Computed values

Ba2V2O7 (space group P-1)
functional: r2SCAN
net moment: 0.00 μB/atom

ZrGa$_{2}$Al (space group I4/mmm, no. 139)
functional: r2SCAN
net moment: 0.00 μB/atom